Simulation summary

According to DFT-r2SCAN, Al at the fcc Cu Σ19(331)[11̄0] symmetric tilt grain boundary (solute on a boundary-plane Cu site, areal density one per 1.11 nm²) (remark: this method missed its lab check) has an energy change on moving the solute from a substitutional site in bulk Cu to the segregation site of 0.00 eV.